Simulation summary

compound	space group	case	functional	relative change in the (0001) interplanar spacing [%]
TaMoSe4	P-3m1	ε_biax = +0.75% in the (0001) plane	PBE+D3(BJ)	-0.252